Calculations on S3 Sb1 Tl1 in Cmc2$_1$ with PET-OMat-S+D3(BJ) (machine-learned potential) yield a formation energy per atom of -0.25 eV/atom.
Calculations on ordered In$_{0.8}$Ga$_{0.2}$As$_{0.4}$Sb$_{0.6}$ in R3m with r2SCAN+D3(BJ)+SOC (remark: doubtful: it includes the strain energy of another functional's geometry) yield a formation energy per atom of -0.25 eV/atom.